DFT results

At the HSE06 hybrid DFT level, M-type lutetium tantalate shows a net spin moment of 0.0 μB/atom.